Simulation summary

| compound | symmetry | method | result |
|---|---|---|---|
| monoclinic TaS3 (tantalum trisulphide) | P21/m, #11 | r²SCAN+rVV10 | average vibrational frequency of the tantalum atoms 147 cm^-1; average vibrational frequency of the sulfur atoms 278 cm^-1 |
| orthorhombic InAuCa | Pnma, #62 | r2SCAN | average vibrational frequency of the calcium atoms 149 cm^-1; average vibrational frequency of the gold atoms 73 cm^-1; average vibrational frequency of the indium atoms 108 cm^-1 |
| monoclinic K3BP2 | C2/c, #15 | r²SCAN+rVV10 | average vibrational frequency of the potassium atoms 106 cm^-1; average vibrational frequency of the boron atoms 577 cm^-1; average vibrational frequency of the phosphorus atoms 214 cm^-1 |
| monoclinic Sc2OSe2 | C2/m, #12 | r2SCAN | average vibrational frequency of the scandium atoms 226 cm^-1; average vibrational frequency of the oxygen atoms 408 cm^-1; average vibrational frequency of the selenium atoms 142 cm^-1 |
| hexagonal InPtY | P-62m, #189 | r2SCAN | average vibrational frequency of the yttrium atoms 128 cm^-1; average vibrational frequency of the platinum atoms 88 cm^-1; average vibrational frequency of the indium atoms 122 cm^-1 |
| orthorhombic MgSe2O5 (magnesium diselenite) | Pbcn, #60 | r2SCAN | average vibrational frequency of the magnesium atoms 300 cm^-1; average vibrational frequency of the selenium atoms 253 cm^-1; average vibrational frequency of the oxygen atoms 431 cm^-1 |
| gamma-Sr2GeSe4 | - | r²SCAN+rVV10 | average vibrational frequency of the strontium atoms 102 cm^-1; average vibrational frequency of the germanium atoms 205 cm^-1; average vibrational frequency of the selenium atoms 133 cm^-1 |
| tetragonal Cr2HoSi2 | I4/mmm, #139 | r2SCAN | average vibrational frequency of the holmium atoms 109 cm^-1; average vibrational frequency of the chromium atoms 213 cm^-1; average vibrational frequency of the silicon atoms 314 cm^-1 |
| tetragonal MgIn2O4 (magnesium indate) | P4122, #91 | r2SCAN | average vibrational frequency of the magnesium atoms 326 cm^-1; average vibrational frequency of the indium atoms 174 cm^-1; average vibrational frequency of the oxygen atoms 436 cm^-1 |
| antiperovskite lithium oxide bromide | Pm-3m, #221 | r2SCAN | average vibrational frequency of the lithium atoms 338 cm^-1; average vibrational frequency of the oxygen atoms 351 cm^-1; average vibrational frequency of the bromine atoms 106 cm^-1 |
| cubic PdAsS | P213, #198 | r2SCAN | average vibrational frequency of the palladium atoms 143 cm^-1; average vibrational frequency of the arsenic atoms 182 cm^-1; average vibrational frequency of the sulfur atoms 251 cm^-1 |
| cubic AlMn3C | Pm-3m, #221 | r2SCAN | average vibrational frequency of the manganese atoms 204 cm^-1; average vibrational frequency of the aluminum atoms 236 cm^-1; average vibrational frequency of the carbon atoms 599 cm^-1 |